r²SCAN+rVV10 with HSE06 band edges predicts that V(S) in GeSeS (P21/c) has a zero phonon line (hole capture at charge -1) of 1.96 eV, a relaxation energy (hole capture at charge -1) of 0.48 eV, a mean phonon energy (hole capture at charge -1) of 23 meV, a lower bound on the Huang Rhys factor (hole capture at charge -1) of 21.1, a classical barrier to nonradiative capture (hole capture at charge -1) of 1.16 eV and an emission peak if radiative (hole capture at charge -1) of 1.48 eV. DFT (r2SCAN) gives the (100) surface of Li2CuO2 (C2/m) (ending in Li over O, from the bulk band edges) an electron affinity of 2.94 eV. r²SCAN with HSE06 band edges predicts that Ca2Ti3O8 (C2/m) (remark: only lower bounds) has a p type limit above valence band of 1.82 eV and a n type limit below conduction band of -0.32 eV. hybrid DFT (HSE06) predicts that the V(Te)-As(Te) associate in zinc-blende cadmium telluride (remark: the host may rearrange around As_Te(+1)) has a binding energy (positive if they attract) (Fermi level at the valence band's top) of 0.24 eV. DFT (r2SCAN) gives the Tm3Fe4Ge4 (101) surface (Immm) (terminated by Tm over Ge) a work function of 3.45 eV. DD-RSH-CAM predicts that V(O) in CdCON2H4Cl2 (P-1) (remark: further charges may be stable) has a transition level above valence band (+2/0) of 2.75 eV and a transition level below conduction band (+2/0) of 4.61 eV. DFT (r2SCAN) gives the V4GaC3 (10-10) surface (P63/mmc) (terminated by Ga (out of V2GaC2) over 2 V (out of V4C2), 2 C (out of V2GaC2), V2Ga (out of V2GaC2), V2C2 (out of V4C2), V2C2 (out of V2GaC2) and V2GaC2) an outer atoms move out from slab middle (Ga) of -0.12 Å. DFT (r2SCAN) predicts that the LiBS2O8 (010) surface (Pc) (terminated by half a plane of O over O, O, LiO, S, S, B, O, O, O, O, O, O, O, O, B, S, S, LiO, O, O, 2 O and O, from the bulk band edges) has an ionization energy of 9.63 eV. r²SCAN with HSE06 band edges gives Ge(Na) in Na8GeAs4 (Fd-3m) (Wyckoff site 48f, x = 0.4, y = 0.12, z = 0.12) a transition level above valence band (+1/0) of 0.69 eV and a transition level below conduction band (+1/0) of 0.02 eV. r²SCAN+rVV10 with HSE06 band edges gives Mg(Sc) in Cs2LiScCl6 (R-3m) (3a site at (0, 0, 0)) (remark: further charges may be stable) a zero phonon line (electron capture at charge 0) of 3.79 eV, a relaxation energy (electron capture at charge 0) of 1.68 eV, a mean phonon energy (electron capture at charge 0) of 29 meV, a lower bound on the Huang Rhys factor (electron capture at charge 0) of 57.1, a classical barrier to nonradiative capture (electron capture at charge 0) of 0.66 eV and an emission peak if radiative (electron capture at charge 0) of 2.11 eV. r²SCAN with HSE06 band edges predicts that Mo on La's site in La6MoO12 (R-3) (remark: further charges may be stable) has an emission width at 300 K (hole capture at charge +2) of 0.63 eV. DFT (r2SCAN) gives the V3AlC2 (10-10) surface (P63/mmc) (terminated by 0.5 Al (out of VAl) over V (out of VC), C (out of VC), VAl0.5 (out of VAl) and VC) a work function of 4.26 eV.